Calculated properties

When strontium indium oxide (#63) is calculated with DFT-r2SCAN, the bulk modulus is 146 GPa.
When Ga2Al3Ge10P5 (#25) is calculated with DFT-r2SCAN, the bulk modulus is 79 GPa.
When InWO4 (Cmmm) is calculated with r2SCAN+U, the bulk modulus is 214 GPa.
We ran r2SCAN+rVV10 on CsBiSb (#12) and found that its bulk modulus is 16 GPa.
We ran DFT-r2SCAN on CsCaLaNi6P6 (#129) and found that its bulk modulus is 77 GPa.
When NbCuGaAl (#47) is calculated with DFT-r2SCAN, the bulk modulus is 151 GPa.
We ran DFT-r2SCAN on lutetium nickel borocarbide (#139) and found that its bulk modulus is 204 GPa.
We ran r2SCAN+rVV10 on HfTiO2S2 (#4) and found that its bulk modulus is 155 GPa.
We ran DFT-r2SCAN on Al4Ge3O12 (#12) and found that its bulk modulus is 208 GPa.
We ran DFT-r2SCAN on Li3B3Te2O12 (#230) and found that its bulk modulus is 177 GPa.
When Zr2CoNiGeSb (#11) is calculated with DFT-r2SCAN, the bulk modulus is 143 GPa.
We ran DFT-r2SCAN on Hf6PtPb (#200) and found that its bulk modulus is 128 GPa.
When GaCrTeO6 (#102) is calculated with r2SCAN+U, the bulk modulus is 218 GPa.
When LiCuSi (#62) is calculated with DFT-PBEsol, the bulk modulus is 75 GPa.
When Nb3W (P4/mmm) is calculated with DFT-r2SCAN, the bulk modulus is 202 GPa.
When Mg2Rh2B (#64) is calculated with DFT-r2SCAN, the bulk modulus is 141 GPa.
We ran DFT-r2SCAN on KHo2CuO4 (#164) and found that its bulk modulus is 105 GPa.
We ran DFT-r2SCAN on MgHfV2N4 (P-3m1) and found that its bulk modulus is 252 GPa.
We ran r2SCAN+rVV10 on Na2MgSnS4 (#10) and found that its bulk modulus is 54 GPa.
When molybdic oxide (#197) is calculated with DFT-r2SCAN, the bulk modulus is 41 GPa.
We ran DFT-r2SCAN on Cs2ZrTe3 (Cmcm) and found that its bulk modulus is 15 GPa.
When ZnCrRhO4 (#91) is calculated with r2SCAN+U, the bulk modulus is 200 GPa.
When AgAlS2 (P3m1) is calculated with r2SCAN+rVV10, the bulk modulus is 88 GPa.
When Lu3O4F (#12) is calculated with DFT-r2SCAN, the bulk modulus is 152 GPa.